compound  space group  system  theory  calculated VBM–CBM gap [eV]
Y<sub>2</sub>PdAs<sub>2</sub> (11-20) surface  P6<sub>3</sub>mc, No. 186  thickness t = 8.5 Å  rMS-RPBEl  0.20
YCu<sub>4</sub>P<sub>2</sub> (001) surface  P4<sub>2</sub>/mnm, No. 136  thickness t = 7.5 Å  optB86b-vdW  0.00
WHfTe<sub>3</sub>S  Cm, No. 8  -  BEEF-vdW  0.00
KAg2PSe4  I-42m  (100) surface, 13.7 Å film  DFT (LDA)  0.68